Calculated properties

| Formula | Functional | Density of states within about 0.4 eV of the Fermi energy [states/eV per atom] |
|---|---|---|
| L12 Rh3Ti | optB88-vdW | 0.914 |